Computed values

| formula | system | theory | shortest Ti–Al interatomic distance [Å] | normal expansion relative to the clean grain boundary [Å] |
|---|---|---|---|---|
| Ti at the symmetric Σ11 (113)[1-10] tilt GB in face-centered cubic Al | sitting substitutionally on Al positions, solute excess counted as 1.08 solute atoms per nm² | DFT-r2SCAN | 2.77 | 0.00 |